First-principles data

1. Nb₃Rh [P4/mmm]: PBEsol bulk modulus K 215 GPa
2. Fe₃Co₄Ge [P4/mmm]: LDA (remark: doubtful: it includes the strain energy of another functional's geometry) ΔEf -0.03 eV/atom
3. Ba₂Bi₂O₂S₃ [C2/m]: PBEsol (remark: doubtful) hole effective mass (harmonic mean over directions) 0.699 m_e
4. HfZrSi₂As₂ [P4mm]: optPBE-vdW ΔEf -0.69 eV/atom